Computed values

Crystal, Space group, Theory, Result
Sc2Co3Al, #166, DFT-r2SCAN, ρλ along the worst axis 24.5 ×10⁻¹⁶ Ω m²
Ta5Mn4Rh, #123, DFT-r2SCAN, ρλ along the worst axis 37.7 ×10⁻¹⁶ Ω m²; spin polarisation of the current -11 %
CaPtInSn, #36, DFT-r2SCAN, ρλ along the worst axis 27.8 ×10⁻¹⁶ Ω m²
FePd2Pt3, Cmmm, DFT-r2SCAN, ρλ along the worst axis 13.8 ×10⁻¹⁶ Ω m²; spin polarisation of the current 29 %
CaAg2Ga, #62, DFT-r2SCAN, ρλ along the worst axis 50.3 ×10⁻¹⁶ Ω m²
TiMoAs, P-62m, DFT-r2SCAN, ρλ along the worst axis 51.5 ×10⁻¹⁶ Ω m²
RhAs, Pnma, DFT-r2SCAN, ρλ along the worst axis 30.5 ×10⁻¹⁶ Ω m²
Cu3Ag7, #8, DFT-r2SCAN, ρλ along the worst axis 10.2 ×10⁻¹⁶ Ω m²